DFT (PBEsol) gives PdP2 in Pa-3 an average volume per atom of 15 A^3/atom.
DFT (PBEsol) predicts that Sr2NiO2Cl2 in I4/mmm (magnetic moments reversed on every other (001) plane) has an average volume per atom of 17 A^3/atom.
rVV10 predicts that CBrAs in R3m has a theoretical band-gap energy of 2.5 eV.
r²SCAN+D3(BJ) predicts that Ag2AlBSe4 in I-4 has an average electron effective mass of 0.16 mₑ.
EAM (force field) predicts that Co6PtPd in Cm has a lowest Γ-point phonon frequency excluding acoustic modes (imaginary reported as negative) of 64.07 cm-1.
PET-OMAD-S (machine-learned potential) predicts that In2AlP2As in P3m1 ((0001)-plane biaxial strain: -0.8%) has a strain energy per atom of 1.338 meV/atom and an average in-plane stress (σxx + σyy)/2 (tensile > 0) of -1.103 GPa.
DFT (r2SCAN) gives GaAl4N2As3 in I-4m2 (external pressure of 6 GPa) a volume change of -5.091 %.
SCAN+rVV10 predicts that TiSn2PtS8 in Cm (remark: doubtful: it includes the strain energy of another functional's geometry) has a formation energy from the elements of -0.8 eV atom⁻¹.
DFT (r2SCAN) gives MnRh2In in P4/mmm (+2% biaxial strain in the (001) plane) a magnetization M of 1.2 μB/atom.
mTASK predicts that C6H2B2Cl2S4 in P-1 (external pressure of 2 GPa) has a theoretical smallest direct gap of 3.896 eV.
AM05 predicts that CoPd2IrGe8 in C2 has a theoretical band-gap energy of 0.0 eV.
WC predicts that Tl2MnGeTe4 in I-42m has a magnetization M of 0.0 μB/atom.
DFT (PBEsol) predicts that In5GaN2As4 in Cm ((010)-plane biaxial strain: -3%) has an average volume per atom of 22 A^3/atom.
SCAN+rVV10 predicts that SiI3F in Pnma (external pressure of 4.5 GPa) has a theoretical smallest direct gap of 3.154 eV.
DFT (PBEsol) predicts that AlTa2W8 in C2/m has a theoretical band-gap energy of 0.0 eV.
DFT (PBEsol) gives Ir5Co in C2/m (spin spiral with a rotation angle of 120°) an average nearest-neighbor distance ⟨dNN⟩ of 2.635 Å.
rMS-RPBEl predicts that ZrNi2Si2 in I4/mmm (-1% biaxial strain in the (100) plane) has an average DOS within approximately ±0.2 eV of the Fermi level of 0.539 states/eV per atom.
DFT (r2SCAN) predicts that UCo2Si2 in Fmmm ((001)-plane biaxial strain: +2%) has an average DOS within approximately ±0.4 eV of the Fermi level of 0.670 states/eV per atom, a spin polarization ratio near the Fermi energy of 11.48 % and a max. atomic spin moment ms of 2.171 Bohr magnetons.
r²SCAN+D3(BJ) gives YOI in R-3m (+2.4% biaxial strain in the (0001) plane, other dimensions held) an average nearest-neighbor distance ⟨dNN⟩ of 2.524 Å, a shortest I–neighbor distance in the first coordination shell of 3.147 Å and a distance from I to its farthest first-shell neighbor of 3.147 Å.
r²SCAN+D3(BJ) gives Bi4S3Te3 in Cm (-1.5% biaxial strain in the (0001) plane) a hole eff. mass (directional harmonic avg.) of 1.007 mₑ, a strain energy per atom of 3.804 meV/atom and an average in-plane stress (σxx + σyy)/2 (tensile > 0) of -1.352 GPa.
DFT-LDA gives Au2InBi3 in P4/mmm (remark: doubtful) an average DOS within approximately ±0.2 eV of the Fermi level of 0.479 states/eV per atom.
OFR2 gives Co5Ir in P4/mmm an average DOS within approximately ±0.2 eV of the Fermi level of 1.266 states/eV per atom, a spin polarization ratio near the Fermi energy of -41.42 % and a max. atomic spin moment ms of 1.753 Bohr magnetons.
r²SCAN+rVV10 gives Y4CuAuZn2 in Pmm2 (remark: doubtful: it includes the strain energy of another functional's geometry) a formation energy from the elements of -0.5 eV atom⁻¹.
hybrid DFT (HSE06) gives LaSm3N4 in Pm-3m (-2.4% uniaxial strain along [110]) a max. atomic spin moment ms of 4.966 Bohr magnetons.